formula & system & theory & breaking Ni-C bond distance at the TS [Å] & modulus of the imaginary harmonic frequency of the transition structure on a rigid slab [cm-1] & net QTAIM charge on the adsorbate in the transition state [e] & zero-point energy correction to the forward activation energy [eV] \\
\hline
reaction Ni(CO)4* → Ni(CO)3* + CO* on Al/Ni-terminated NiAl(110) precovered with 4.3 CO per nm² & 0.94 nm² cell & rev-vdW-DF2 & 2.43 & 45 & -0.72 & -0.02 \\